First-principles data

Q: What does r2SCAN give for Sr2Rh3Pt in R-3m?
A: The σ_abs/V for a small spherical nanoparticle in water at λ = 400–700 nm is 22 μm²/μm³ and the σ_abs/V for a small spherical nanoparticle in water at λ = 700–1350 nm is 3.5 μm²/μm³.

Q: What does r2SCAN give for Ca2Cu7Al12 in P-3?
A: The σ_abs/V for a small spherical nanoparticle in water at λ = 400–700 nm is 11 μm²/μm³ and the σ_abs/V for a small spherical nanoparticle in water at λ = 700–1350 nm is 3.7 μm²/μm³.

Task: estimate the r2SCAN result for Ca3Cu2Zn3 in Cmcm.
Answer: σ_abs/V for a small spherical nanoparticle in water at λ = 400–700 nm 28 μm²/μm³ and σ_abs/V for a small spherical nanoparticle in water at λ = 700–1350 nm 4.0 μm²/μm³

Task: estimate the r2SCAN+rVV10 result for HgH (mercurous hydride) in Fddd.
Answer: σ_abs/V for a small spherical nanoparticle in water at λ = 400–700 nm 11 μm²/μm³ and σ_abs/V for a small spherical nanoparticle in water at λ = 700–1350 nm 2.0 μm²/μm³

Q: What does r2SCAN give for Ca3Mg2Al in Cmmm?
A: The σ_abs/V for a small spherical nanoparticle in water at λ = 400–700 nm is 29 μm²/μm³ and the σ_abs/V for a small spherical nanoparticle in water at λ = 700–1350 nm is 7.7 μm²/μm³.

Task: estimate the r2SCAN result for NiRh2Cu in P4mm.
Answer: σ_abs/V for a small spherical nanoparticle in water at λ = 400–700 nm 10 μm²/μm³ and σ_abs/V for a small spherical nanoparticle in water at λ = 700–1350 nm 2.0 μm²/μm³

Q: What does r2SCAN give for Rh3AgZn4 in P4/mmm?
A: The σ_abs/V for a small spherical nanoparticle in water at λ = 400–700 nm is 21 μm²/μm³ and the σ_abs/V for a small spherical nanoparticle in water at λ = 700–1350 nm is 5.8 μm²/μm³.

Q: What does r2SCAN give for Hf6WBi2 in P-62m?
A: The σ_abs/V for a small spherical nanoparticle in water at λ = 400–700 nm is 12 μm²/μm³ and the σ_abs/V for a small spherical nanoparticle in water at λ = 700–1350 nm is 4.5 μm²/μm³.

Task: estimate the r2SCAN result for Sc2Ni3Si in P6_3/mmc.
Answer: σ_abs/V for a small spherical nanoparticle in water at λ = 400–700 nm 16 μm²/μm³ and σ_abs/V for a small spherical nanoparticle in water at λ = 700–1350 nm 4.5 μm²/μm³

Q: What does r2SCAN give for Co3Ir in Pmmn?
A: The σ_abs/V for a small spherical nanoparticle in water at λ = 400–700 nm is 8.7 μm²/μm³ and the σ_abs/V for a small spherical nanoparticle in water at λ = 700–1350 nm is 3.2 μm²/μm³.

Task: estimate the r2SCAN result for Ta3V8Pt in R3m.
Answer: σ_abs/V for a small spherical nanoparticle in water at λ = 400–700 nm 11 μm²/μm³ and σ_abs/V for a small spherical nanoparticle in water at λ = 700–1350 nm 3.2 μm²/μm³

Q: What does r2SCAN give for BaLaMg2Sn2 in P-3m1?
A: The σ_abs/V for a small spherical nanoparticle in water at λ = 400–700 nm is 15 μm²/μm³ and the σ_abs/V for a small spherical nanoparticle in water at λ = 700–1350 nm is 5.8 μm²/μm³.

Q: What does r2SCAN give for Ba2RhAu in Amm2?
A: The σ_abs/V for a small spherical nanoparticle in water at λ = 400–700 nm is 20 μm²/μm³ and the σ_abs/V for a small spherical nanoparticle in water at λ = 700–1350 nm is 5.7 μm²/μm³.

Q: What does r2SCAN give for Mg5Rh6As in Immm?
A: The σ_abs/V for a small spherical nanoparticle in water at λ = 400–700 nm is 19 μm²/μm³ and the σ_abs/V for a small spherical nanoparticle in water at λ = 700–1350 nm is 6.4 μm²/μm³.

Task: estimate the r2SCAN result for TiNb2 in C2/m.
Answer: σ_abs/V for a small spherical nanoparticle in water at λ = 400–700 nm 14 μm²/μm³ and σ_abs/V for a small spherical nanoparticle in water at λ = 700–1350 nm 3.5 μm²/μm³

Task: estimate the r2SCAN result for Hf3Rh4Zn in R-3m.
Answer: σ_abs/V for a small spherical nanoparticle in water at λ = 400–700 nm 12 μm²/μm³ and σ_abs/V for a small spherical nanoparticle in water at λ = 700–1350 nm 9.5 μm²/μm³